Calculated properties

La3IrSn (Pnma) | r²SCAN | states at the Fermi level: 0.68 per eV per atom
DyPd2Ge2 (I4/mmm) | r²SCAN | states at the Fermi level: 0.46 per eV per atom
Pt$_8$Zn (No. 139) | r²SCAN | states at the Fermi level: 0.86 per eV per atom
Ti$_2$Co$_2$Pt$_2$ZnAl (No. 115) | r²SCAN | states at the Fermi level: 0.34 per eV per atom